Relaxed structures from a DFT study of these cases:
- an N vacancy with added H near the interface of Al2SiO5 on GaN(0001)
- an N vacancy near the interface of Al2SiO5 on GaN(0001)

They can include metastable forms and reference structures, such as a clean host or a free molecule. Learned potentials proposed many of the starting structures, and made any amorphous part.

A periodic cell (Al30Ga75H5N74O76Si15, charge +1, net moment 1 μB), relaxed in r2SCAN:
275
Lattice="11.4785 0 0 -0.4415 11.47 0 0.5053 -0.5656 23.5528" pbc="T T T"
N 2.707 4.032 0.006
N 10.426 7.808 0.045
N 1.066 10.108 0.004
N 3.622 0.936 0.066
N 0.501 1.677 0.054
N 8.084 5.582 0.127
N 7.335 8.627 0.075
N 9.452 10.874 0.072
N 5.019 6.36 0.207
H 2.187 7.631 0.242
Ga 8.502 0.707 0.521
Ga 5.414 1.512 0.534
Ga 7.582 3.75 0.589
Ga 5.942 9.878 0.571
Ga 2.871 10.571 0.588
Ga 2.278 2.23 0.673
Ga 10.666 2.959 0.666
Ga 4.483 4.551 0.67
Ga 1.361 5.27 0.671
Ga 9.915 6.01 0.662
Ga 0.686 8.318 0.715
Ga 9.06 9.075 0.715
Ga -0.251 11.373 0.695
Ga 6.809 6.891 0.763
Ga 3.794 7.705 0.758
N 8.52 0.676 2.494
N 5.445 1.449 2.503
N 7.633 3.746 2.545
N 5.901 9.882 2.542
N 2.335 2.203 2.6
N 10.714 2.962 2.604
N 4.534 4.507 2.611
N 1.459 5.253 2.64
N 9.869 6.037 2.605
N 0.622 8.327 2.627
N 9.018 9.093 2.636
N 2.811 10.614 2.557
N -0.282 11.37 2.619
N 6.786 6.823 2.673
N 3.682 7.583 2.665
Ga 6.764 0.188 3.191
Ga 3.682 0.929 3.197
Ga 0.572 1.694 3.247
Ga 8.941 2.457 3.196
Ga 5.87 3.23 3.194
Ga 11.171 4.745 3.249
Ga 8.101 5.518 3.236
Ga 5.006 6.285 3.247
Ga 7.226 8.62 3.245
Ga 4.139 9.38 3.249
Ga 9.415 10.894 3.227
Ga 2.781 3.982 3.252
Ga 1.921 7.034 3.27
Ga 10.328 7.811 3.263
Ga 1.062 10.118 3.256
N 6.763 0.178 5.146
N 8.96 2.457 5.143
N 5.874 3.229 5.143
N 3.669 0.929 5.155
N 0.58 1.689 5.192
N 2.784 3.979 5.193
N 11.176 4.749 5.186
N 8.091 5.52 5.176
N 4.993 6.288 5.183
N 1.91 7.054 5.207
N 10.314 7.824 5.2
N 7.206 8.602 5.186
N 4.12 9.361 5.187
N 1.036 10.118 5.197
N 9.413 10.886 5.171
Ga 0.139 -0.094 5.837
Ga 8.528 0.682 5.801
Ga 5.43 1.45 5.784
Ga 2.348 2.197 5.825
Ga 10.725 2.964 5.798
Ga 7.639 3.729 5.786
Ga 4.551 4.503 5.801
Ga 1.466 5.263 5.816
Ga 9.86 6.033 5.803
Ga 6.758 6.805 5.796
Ga 3.682 7.571 5.822
Ga 0.601 8.34 5.846
Ga 8.976 9.1 5.816
Ga 5.878 9.869 5.824
Ga 2.796 10.624 5.843
N 8.536 0.678 7.746
N 5.419 1.454 7.727
N 10.731 2.965 7.742
N 7.638 3.727 7.731
N 4.537 4.507 7.742
N 9.865 6.035 7.738
N 6.743 6.798 7.738
N 11.603 -0.104 7.798
N 2.338 2.192 7.786
N 1.465 5.271 7.756
N 3.677 7.567 7.761
N 0.604 8.356 7.794
N 8.968 9.087 7.763
N 5.861 9.861 7.77
N 2.785 10.612 7.8
Ga 6.755 0.191 8.346
Ga 8.085 5.528 8.318
Ga 3.68 0.919 8.412
Ga 0.556 1.687 8.396
Ga 8.97 2.465 8.377
Ga 5.86 3.24 8.36
Ga 2.781 3.997 8.387
Ga 11.18 4.749 8.361
Ga 4.978 6.282 8.401
Ga 1.923 7.054 8.399
Ga 10.312 7.819 8.376
Ga 7.194 8.577 8.381
Ga 9.386 10.86 8.429
Ga 4.101 9.326 8.454
Ga 1.028 10.135 8.479
N 8.096 5.541 10.241
N 6.751 0.215 10.263
N 8.976 2.48 10.334
N 5.848 3.256 10.299
N 2.759 3.996 10.347
N 11.183 4.741 10.306
N 1.924 7.048 10.329
N 10.34 7.803 10.311
N 7.175 8.563 10.32
N 3.679 0.914 10.374
N 0.532 1.68 10.359
N 4.962 6.262 10.35
N 4.091 9.298 10.417
N 9.341 10.841 10.403
N 1.016 10.167 10.489
Ga 5.45 1.456 10.917
Ga 2.319 2.195 10.864
Ga 7.626 3.785 10.85
Ga 1.448 5.289 10.935
Ga 9.853 6.03 10.852
Ga 6.739 6.771 10.885
Ga 0.613 8.321 10.942
Ga 5.877 9.88 10.903
Ga 11.516 -0.081 11.036
Ga 8.476 0.701 10.953
Ga 10.724 2.991 10.969
Ga 4.528 4.504 10.996
Ga 8.945 9.007 11.015
Ga 3.664 7.508 11.12
Ga 2.842 10.607 11.129
H 9.071 8.633 12.491
O 6.005 10.37 12.609
O 2.286 2.037 12.73
O 7.597 3.817 12.699
O 9.781 5.652 12.694
O 6.814 6.382 12.669
O 8.394 1.067 12.818
O 5.517 1.791 12.78
O 4.184 4.157 12.835
O 1.144 5.469 12.819
O 1.016 8.232 12.751
O 11.117 0.337 12.884
O 11.128 3.13 12.878
O 3.579 7.038 12.901
O 3.287 10.641 12.92
Al 7.168 2.243 13.404
Al 0.647 1.74 13.481
Al 3.927 2.233 13.509
Al 11.127 4.81 13.465
Al 8.177 5.435 13.488
Al 2.128 6.641 13.745
Al 9.543 0.157 13.863
O 8.164 10.073 13.992
Si 6.475 10.073 14.082
Si 0.59 8.844 14.188
Al 6.336 7.055 14.261
Si 4.278 4.765 14.368
Si 2.875 10.871 14.441
O 10.527 8.869 14.486
O 1.373 10.209 14.524
O 8.118 7.053 14.579
O 5.928 8.659 14.603
O 3.544 0.993 14.762
O 5.485 5.658 14.836
Al 8.856 8.623 14.827
O 8.655 4.54 14.917
O 4.25 3.23 15.003
O 2.827 5.313 14.98
O 1.184 7.532 15.049
O 0.869 1.618 15.124
O 7.244 2.347 15.08
O 6.537 -0.309 15.177
O 11.127 5.249 15.235
O 9.736 0.713 15.453
O 3.577 10.335 15.871
Si 9.695 4.799 16.042
Al 3.868 2.138 16.409
Al 11.53 6.774 16.354
O 8.608 9.157 16.424
Si 6.759 2.422 16.554
Al 1.125 1.157 16.716
Al 2.384 4.646 16.688
Al 5.227 10.999 16.656
O 5.447 1.424 16.796
Al 9.434 1.119 17.038
O 1.303 3.3 17.015
O 9.914 3.473 16.953
O 9.708 6.17 16.975
O 0.743 10.819 16.987
O 6.474 3.869 17.15
O 1.496 6.103 17.19
O 4.088 7.247 17.233
O 2.8 1.075 17.331
O 11.244 8.217 17.299
O 3.784 3.767 17.434
Al 2.66 10.738 17.42
O 7.807 1.625 17.58
O 6.756 6.775 17.717
Si 8.14 9.633 17.836
O 6.536 10.084 17.767
Al 11.354 3.234 17.919
Al 2.494 7.419 17.925
Si 0.39 9.523 17.922
O 11.141 1.4 17.979
O 2.019 9.133 18.096
O 9.351 -0.362 18.224
Al 8.442 6.754 18.241
O 4.24 10.81 18.234
Si 5.312 7.123 18.27
Al 5.281 4.006 18.41
O 8.462 8.431 18.87
O 4.879 5.674 19.152
O 11.197 10.14 19.23
Al 10.702 0.09 19.306
O 8.691 5.37 19.342
Al 5.469 10.112 19.259
Al 7.387 1.806 19.405
O 11.153 4.124 19.377
O 5.119 8.326 19.37
O 5.981 2.834 19.54
O 2.456 6.791 19.515
O 9.017 2.603 19.572
Si 9.57 4.149 19.802
O 7.146 0.097 19.971
Si 3.509 5.872 20.195
O 3.125 4.394 20.558
O 10.65 0.939 20.915
O 5.396 10.053 21.116
O 1.702 -0.37 21.309
O 9.495 7.294 21.341
O 2.995 9.08 21.258
O 7.513 2.021 21.363
O 1.358 2.706 21.365
O 9.887 3.86 21.432
O 6.306 4.456 21.435
O 0.331 5.901 21.38
O 6.456 7.464 21.418
O 0.362 8.56 21.385
O 8.089 9.865 21.356
Al 9.315 2.129 21.547
O 4.594 2.202 21.537
O 4.143 6.616 21.495
Al 4.637 8.452 21.48
Si 6.8 10.814 21.495
Si 6.086 2.868 21.623
Al 11.702 4.192 21.62
Al 3.123 3.128 21.705
Al 8.039 8.14 21.71
Al 0.826 1.038 21.755
Si 11.023 7.229 21.815
Si 1.583 9.57 21.763
Al 5.757 5.97 21.943
H 4.12 0.414 22.598
H 9.95 10.236 22.606
H 8.608 5.055 22.661
N 7.227 -0.312 23.266
N 9.431 1.915 23.437
N 6.296 2.749 23.489
N 11.631 4.117 23.537
N 4.726 8.786 23.475

A periodic cell (Al30Ga75H5N74O76Si15), relaxed in r2SCAN:
275
Lattice="11.4785 0 0 -0.4415 11.47 0 0.5053 -0.5656 23.5528" pbc="T T T"
N 0.54 1.679 0.032
N 2.772 4.049 0.045
N 1.08 10.059 0.002
N 3.635 0.919 0.083
N 11.248 4.777 0.053
N 8.106 5.585 0.121
N 10.432 7.822 0.053
N 7.31 8.635 0.113
N 9.457 10.877 0.067
N 5.014 6.341 0.229
Ga 8.513 0.717 0.509
Ga 5.422 1.512 0.547
Ga 10.741 3.001 0.65
Ga 7.622 3.743 0.58
Ga 5.869 9.828 0.591
Ga 2.862 10.552 0.593
Ga 2.313 2.251 0.654
Ga 4.548 4.514 0.672
Ga 1.511 5.361 0.671
Ga 9.928 6.03 0.654
Ga 3.594 7.556 0.723
Ga 0.777 8.213 0.684
Ga 9.062 9.079 0.717
Ga -0.232 11.363 0.672
Ga 6.797 6.885 0.771
N 8.522 0.684 2.491
N 5.448 1.453 2.521
N 7.651 3.75 2.548
N 2.344 2.214 2.6
N 10.736 2.976 2.598
N 4.557 4.505 2.625
N 1.482 5.293 2.64
N 9.873 6.048 2.607
N 0.616 8.332 2.632
N 9.013 9.103 2.643
N 5.885 9.882 2.555
N 2.807 10.619 2.564
N -0.28 11.379 2.605
N 6.791 6.823 2.683
N 3.67 7.578 2.671
Ga 6.765 0.19 3.186
Ga 3.682 0.934 3.195
Ga 0.585 1.701 3.233
Ga 8.961 2.465 3.183
Ga 5.888 3.231 3.198
Ga 2.794 3.995 3.239
Ga 11.191 4.763 3.226
Ga 8.11 5.521 3.235
Ga 5.003 6.291 3.239
Ga 7.221 8.624 3.241
Ga 4.126 9.369 3.238
Ga 1.053 10.117 3.242
Ga 9.418 10.903 3.216
Ga 1.919 7.06 3.302
Ga 10.33 7.823 3.257
N 6.763 0.181 5.148
N 8.965 2.462 5.14
N 3.669 0.933 5.16
N 0.581 1.694 5.188
N 5.879 3.232 5.153
N 2.784 3.987 5.19
N 11.181 4.757 5.176
N 8.092 5.523 5.181
N 4.992 6.293 5.186
N 1.906 7.063 5.236
N 10.309 7.831 5.203
N 7.202 8.606 5.188
N 4.114 9.363 5.188
N 1.03 10.125 5.195
N 9.412 10.892 5.168
Ga 0.136 -0.087 5.831
Ga 8.527 0.688 5.796
Ga 5.431 1.453 5.784
Ga 2.348 2.204 5.818
Ga 10.728 2.972 5.788
Ga 7.643 3.732 5.787
Ga 4.553 4.507 5.797
Ga 1.465 5.267 5.817
Ga 9.862 6.037 5.798
Ga 6.757 6.807 5.793
Ga 3.684 7.575 5.826
Ga 0.592 8.35 5.848
Ga 8.971 9.106 5.811
Ga 5.872 9.873 5.82
Ga 2.791 10.628 5.837
N 8.528 0.684 7.746
N 5.414 1.457 7.731
N 10.725 2.97 7.741
N 7.635 3.729 7.736
N 4.534 4.509 7.745
N 9.859 6.037 7.738
N 6.738 6.799 7.74
N 11.594 -0.099 7.798
N 2.333 2.196 7.785
N 1.46 5.272 7.76
N 3.675 7.57 7.768
N 0.595 8.361 7.799
N 8.96 9.092 7.762
N 5.854 9.867 7.771
N 2.777 10.617 7.8
Ga 8.079 5.53 8.323
Ga 6.749 0.195 8.351
Ga 3.674 0.923 8.413
Ga 0.551 1.692 8.392
Ga 8.965 2.467 8.38
Ga 5.855 3.241 8.365
Ga 2.777 3.998 8.387
Ga 11.174 4.752 8.361
Ga 4.974 6.284 8.404
Ga 1.916 7.057 8.394
Ga 10.302 7.822 8.374
Ga 7.185 8.58 8.378
Ga 9.374 10.865 8.427
Ga 4.093 9.332 8.452
Ga 1.02 10.141 8.477
N 8.085 5.54 10.249
N 6.739 0.218 10.272
N 8.966 2.481 10.342
N 5.84 3.256 10.306
N 11.173 4.742 10.308
N 1.913 7.049 10.325
N 10.326 7.804 10.31
N 7.162 8.564 10.318
N 3.67 0.918 10.377
N 0.524 1.681 10.357
N 2.752 3.997 10.35
N 4.954 6.263 10.356
N 4.078 9.303 10.415
N 9.319 10.846 10.401
N 1.003 10.171 10.488
Ga 5.439 1.459 10.935
Ga 2.31 2.197 10.868
Ga 7.616 3.783 10.868
Ga 1.44 5.291 10.932
Ga 9.842 6.031 10.856
Ga 6.73 6.774 10.894
Ga 0.601 8.322 10.935
Ga 5.864 9.88 10.903
Ga 11.497 -0.082 11.028
Ga 8.459 0.71 10.975
Ga 10.716 2.991 10.968
Ga 4.52 4.505 11.004
Ga 8.93 9.01 11.015
Ga 3.652 7.513 11.117
Ga 2.83 10.61 11.13
H 9.05 8.633 12.488
O 5.97 10.352 12.614
O 2.265 2.038 12.736
O 7.574 3.819 12.716
O 9.77 5.643 12.7
O 6.81 6.399 12.682
O 0.991 8.22 12.741
O 8.351 1.084 12.844
O 5.496 1.791 12.799
O 4.181 4.155 12.841
O 1.138 5.462 12.816
O 11.071 0.337 12.863
O 11.116 3.123 12.88
O 3.56 7.057 12.897
O 3.277 10.658 12.918
Al 0.622 1.718 13.469
Al 3.904 2.22 13.528
Al 7.133 2.261 13.464
Al 11.123 4.802 13.461
Al 8.164 5.443 13.497
Al 2.116 6.639 13.745
Al 9.51 0.162 13.873
O 8.131 10.078 13.982
Si 6.446 10.077 14.089
Si 0.56 8.833 14.177
Al 6.337 7.058 14.29
Si 4.277 4.756 14.375
Si 2.861 10.859 14.445
O 10.498 8.916 14.454
O 1.369 10.183 14.502
O 8.122 7.067 14.59
O 5.917 8.66 14.626
O 3.51 0.982 14.776
O 5.494 5.641 14.835
Al 8.84 8.648 14.839
O 8.607 4.542 14.93
O 4.2 3.225 15.017
O 2.834 5.336 14.966
O 1.121 7.507 15.033
O 0.808 1.481 15.099
O 7.117 2.43 15.145
O 6.495 -0.295 15.171
O 11.104 5.201 15.229
O 9.65 0.739 15.455
O 3.558 10.311 15.87
Si 9.674 4.743 16.037
Al 3.798 2.127 16.441
Al 11.515 6.723 16.369
O 8.623 9.233 16.418
Si 6.66 2.451 16.642
Al 1.085 1.019 16.681
Al 2.383 4.636 16.659
Al 5.208 10.997 16.671
O 5.379 1.401 16.836
O 1.287 3.297 16.848
O 9.894 3.349 16.869
Al 9.407 1.248 17.026
O 9.716 6.093 16.993
O 0.738 10.706 16.959
O 1.511 6.096 17.162
O 4.113 7.27 17.237
O 2.742 1.012 17.332
O 6.321 3.831 17.342
O 11.195 8.156 17.316
O 3.717 3.727 17.449
Al 2.641 10.671 17.429
O 7.762 1.654 17.613
O 6.829 6.852 17.659
Al 11.387 3.2 17.818
Si 8.144 9.679 17.839
O 6.53 10.108 17.771
O 11.176 1.375 17.941
Si 0.368 9.449 17.938
Al 2.526 7.355 17.962
O 1.996 9.054 18.132
O 9.327 -0.3 18.239
Si 5.378 7.144 18.236
O 4.211 10.766 18.242
Al 8.483 6.763 18.28
Al 5.097 3.915 18.64
O 8.496 8.469 18.855
O 5.008 5.733 19.109
O 11.201 4.183 19.187
O 11.182 10.128 19.214
Al 10.709 0.094 19.289
Al 5.462 10.117 19.28
O 8.774 5.403 19.408
O 5.159 8.329 19.365
Al 7.457 1.799 19.45
O 2.476 6.577 19.494
O 9.075 2.643 19.578
O 6.017 2.763 19.694
Si 9.707 4.185 19.815
O 7.078 0.093 19.988
O 3.654 4.122 20.149
Si 3.623 5.738 20.128
O 10.708 0.917 20.901
O 2.966 8.95 21.226
O 5.352 10.035 21.155
O 1.771 -0.404 21.309
O 1.441 2.664 21.296
O 11.611 5.953 21.276
O 7.605 1.981 21.394
O 10.116 3.82 21.406
O 9.421 7.392 21.381
O 0.31 8.599 21.385
O 8.043 9.894 21.367
Al 9.42 2.149 21.541
O 6.41 4.441 21.474
O 4.155 6.478 21.472
O 6.404 7.473 21.464
Al 4.628 8.391 21.478
Si 6.749 10.829 21.522
Si 6.121 2.841 21.577
Al 0.907 1.029 21.716
O 4.595 2.237 21.655
Al 3.134 3.286 21.662
Al 0.494 4.304 21.697
H 2.162 4.833 21.814
Si 10.95 7.28 21.816
Al 7.969 8.188 21.762
Si 1.592 9.527 21.759
Al 5.784 5.929 21.968
H 4.136 0.427 22.615
H 9.958 10.236 22.6
H 8.617 5.064 22.654
N 7.204 -0.336 23.3
N 9.501 1.934 23.445
N 6.357 2.722 23.5
N 4.639 8.679 23.496

A periodic cell (Al30Ga75H5N74O76Si15), relaxed in r2SCAN:
275
Lattice="11.4785 0 0 -0.4415 11.47 0 0.5053 -0.5656 23.5528" pbc="T T T"
N 3.614 0.902 0.025
N 0.481 1.683 0.038
N 11.232 4.783 0.028
N 5.037 6.247 0.01
N 8.119 5.546 0.082
N 7.227 8.616 0.054
N 9.377 10.882 0.053
N 2.737 3.89 0.154
Ga 0.693 8.257 0.302
Ga 8.466 0.73 0.498
Ga 5.396 1.505 0.504
Ga 7.594 3.734 0.553
Ga 4.536 4.492 0.621
Ga 9.9 6.042 0.627
H 2.34 6.562 0.577
Ga 6.757 6.816 0.636
Ga 5.848 9.848 0.586
Ga 2.799 10.547 0.602
Ga 2.262 2.133 0.701
Ga 10.698 3.008 0.66
Ga 3.812 7.509 0.676
Ga 8.956 9.087 0.695
Ga -0.334 11.383 0.684
Ga 1.474 5.134 0.799
N 0.625 8.281 2.421
N 8.488 0.679 2.479
N 5.412 1.44 2.485
N 7.62 3.733 2.523
N 5.87 9.876 2.544
N 2.312 2.16 2.63
N 10.709 2.96 2.603
N 4.533 4.485 2.587
N 9.852 6.029 2.579
N 6.755 6.799 2.593
N 3.684 7.556 2.62
N 8.978 9.087 2.615
N 2.778 10.602 2.556
N -0.326 11.359 2.607
N 1.444 5.231 2.705
Ga 6.736 0.183 3.176
Ga 3.662 0.902 3.21
Ga 8.928 2.454 3.18
Ga 5.861 3.214 3.182
Ga 8.076 5.519 3.194
Ga 4.996 6.262 3.224
Ga 1.904 7.051 3.215
Ga 10.343 7.814 3.172
Ga 7.191 8.585 3.206
Ga 4.108 9.348 3.213
Ga 1.015 10.056 3.17
Ga 9.373 10.884 3.21
Ga 0.547 1.671 3.257
Ga 2.79 3.948 3.254
Ga 11.14 4.742 3.257
N 6.74 0.173 5.137
N 8.942 2.451 5.137
N 5.857 3.216 5.139
N 10.302 7.821 5.142
N 1.005 10.096 5.144
N 3.651 0.914 5.166
N 0.556 1.678 5.202
N 2.772 3.963 5.197
N 11.153 4.741 5.192
N 8.069 5.514 5.151
N 4.975 6.272 5.168
N 1.889 7.052 5.172
N 7.181 8.584 5.159
N 4.095 9.345 5.165
N 9.383 10.88 5.158
Ga 11.596 -0.115 5.817
Ga 8.504 0.676 5.796
Ga 5.411 1.44 5.79
Ga 2.328 2.185 5.832
Ga 10.703 2.957 5.803
Ga 7.621 3.726 5.778
Ga 4.538 4.491 5.802
Ga 1.452 5.261 5.797
Ga 9.839 6.038 5.777
Ga 6.736 6.793 5.785
Ga 3.66 7.556 5.801
Ga 0.577 8.329 5.821
Ga 8.956 9.085 5.781
Ga 5.855 9.858 5.799
Ga 2.763 10.602 5.818
N 8.512 0.677 7.746
N 5.395 1.451 7.737
N 7.616 3.724 7.731
N 4.52 4.5 7.747
N 1.45 5.266 7.747
N 9.845 6.035 7.722
N 6.721 6.792 7.733
N 3.658 7.554 7.748
N 8.948 9.084 7.74
N 11.582 -0.11 7.788
N 2.317 2.19 7.797
N 10.71 2.965 7.751
N 0.582 8.348 7.777
N 5.843 9.861 7.751
N 2.757 10.604 7.785
Ga 8.067 5.527 8.317
Ga 6.731 0.188 8.353
Ga 3.654 0.908 8.42
Ga 0.534 1.681 8.401
Ga 8.948 2.463 8.383
Ga 5.837 3.236 8.376
Ga 2.764 3.995 8.401
Ga 11.165 4.753 8.36
Ga 4.958 6.274 8.41
Ga 1.902 7.049 8.395
Ga 10.288 7.818 8.366
Ga 7.173 8.575 8.368
Ga 4.083 9.319 8.429
Ga 9.363 10.857 8.424
Ga 1.001 10.126 8.476
N 8.08 5.542 10.243
N 6.72 0.222 10.275
N 8.955 2.484 10.343
N 5.822 3.256 10.321
N 11.174 4.751 10.313
N 1.904 7.049 10.329
N 10.313 7.807 10.303
N 7.155 8.567 10.31
N 3.646 0.906 10.39
N 0.509 1.683 10.365
N 2.748 3.999 10.37
N 4.945 6.255 10.368
N 4.079 9.293 10.383
N 9.315 10.852 10.406
N 0.985 10.163 10.492
Ga 2.295 2.197 10.89
Ga 7.605 3.788 10.86
Ga 9.837 6.035 10.86
Ga 6.724 6.776 10.892
Ga 0.587 8.315 10.948
Ga 5.852 9.88 10.906
Ga 8.445 0.71 10.974
Ga 5.41 1.457 10.95
Ga 10.705 3.001 10.978
Ga 1.44 5.295 10.966
Ga 8.92 9.014 11.015
Ga 11.491 -0.073 11.055
Ga 4.508 4.502 11.052
Ga 3.646 7.52 11.119
Ga 2.823 10.583 11.121
H 9.043 8.66 12.494
O 5.995 10.36 12.615
O 7.565 3.835 12.707
O 9.786 5.676 12.709
O 6.835 6.417 12.682
O 8.34 1.094 12.843
O 5.45 1.817 12.808
O 2.23 2.094 12.752
O 0.943 8.175 12.761
O 11.078 0.372 12.906
O 11.095 3.159 12.885
O 4.162 4.163 12.922
O 1.184 5.453 12.868
O 3.564 7.083 12.899
O 3.306 10.43 12.888
Al 7.103 2.27 13.426
Al 0.609 1.778 13.51
Al 11.136 4.833 13.489
Al 8.179 5.44 13.507
Al 3.862 2.244 13.613
Al 2.146 6.664 13.795
Al 9.495 0.185 13.892
O 8.124 10.098 14.007
Si 6.436 10.09 14.104
Si 0.537 8.826 14.187
Al 6.342 7.056 14.285
O 1.322 10.213 14.426
Si 2.863 10.797 14.378
Si 4.276 4.769 14.453
O 10.481 8.901 14.491
O 3.448 0.895 14.647
O 8.117 7.055 14.626
O 5.923 8.66 14.63
O 8.706 4.492 14.89
O 5.557 5.607 14.85
Al 8.821 8.653 14.866
O 7.071 2.423 15.098
O 4.078 3.259 15.147
O 2.946 5.521 15.097
O 1.139 7.545 15.084
O 6.462 -0.273 15.174
O 0.762 1.728 15.184
O 11.162 5.246 15.266
O 9.703 0.753 15.475
O 3.536 10.278 15.844
Si 9.728 4.757 16.032
Al 11.549 6.75 16.429
O 8.597 9.289 16.422
Al 1.029 0.806 16.556
Si 6.63 2.46 16.594
Al 5.591 -0.361 16.662
Al 3.581 2.412 16.76
O 10.079 3.35 16.822
O 0.731 10.562 16.846
O 5.269 1.53 16.856
O 1.77 3.506 16.927
Al 9.462 1.401 17.009
Al 2.767 5.048 16.954
O 9.669 6.105 16.969
O 6.551 3.908 17.249
O 2.65 0.974 17.297
O 1.451 6.182 17.388
O 11.128 8.141 17.402
Al 2.628 10.64 17.386
O 7.743 1.63 17.534
Al 11.702 3.235 17.652
O 3.891 6.625 17.669
O 3.968 3.892 17.779
O 6.688 6.742 17.821
Si 8.119 9.725 17.847
O 6.5 10.145 17.788
O 11.292 1.391 17.862
Si 0.359 9.424 17.956
O 1.996 9.06 18.18
O 4.174 10.814 18.221
O 9.327 -0.253 18.265
Al 8.424 6.729 18.272
Al 2.4 7.333 18.397
Al 5.513 4.103 18.634
Si 5.28 6.904 18.564
O 8.421 8.455 18.814
O 11.311 4.102 19.092
Al 10.739 0.175 19.246
Al 5.395 10.076 19.237
O 11.219 10.212 19.184
O 8.836 5.305 19.301
O 4.923 8.314 19.302
Al 7.541 1.748 19.395
O 9.174 2.544 19.434
O 5.266 5.601 19.623
O 6.211 2.851 19.665
Si 9.79 4.09 19.663
O 7.029 0.12 19.988
O 2.094 6.886 19.98
O 10.715 0.93 20.898
O 5.306 10.046 21.114
O 1.755 -0.315 21.237
O 7.682 2.016 21.348
O 1.447 2.681 21.318
O 10.156 3.784 21.292
O 11.523 6.013 21.285
O 9.298 7.387 21.254
O 2.898 9.068 21.275
O 7.989 9.878 21.331
O 4.609 2.915 21.408
O 6.27 7.518 21.38
O 0.176 8.699 21.392
Al 9.454 2.14 21.54
Si 6.274 3.025 21.505
O 6.766 4.559 21.503
Si 2.293 6.596 21.537
Si 6.715 10.831 21.488
Al 5.614 5.879 21.552
Al 4.569 8.456 21.571
Al 0.876 1.067 21.723
Al 0.44 4.32 21.654
O 2.228 4.925 21.667
O 3.957 6.722 21.729
Al 7.852 8.171 21.706
Si 1.492 9.636 21.749
Si 10.793 7.348 21.774
Al 3.031 3.363 21.865
H 4.05 0.328 22.559
H 8.57 5.003 22.614
H 9.888 10.244 22.587
N 7.173 -0.334 23.267
N 9.486 1.937 23.437
N 6.334 2.7 23.412
N 10.774 7.285 23.543
N 4.605 8.716 23.538
N 1.502 9.62 23.523
